Simulation summary

O-vacancy defect in low-density a-InGaZnO₄ (5.24 g cm⁻³), independent structural model 7 with 168 atoms
functional: HSE06 + transition-state theory with r²SCAN prefactors
remark: a learned potential made the glass; not checked against measurements; corrected for the glass's own relaxation; a lower path may be missing
activation energy for defect diffusion (charge +2, 100–400 °C): 1.44 eV
log10 D_0 (cm²/s), q = +2, 100–400 °C: -0.1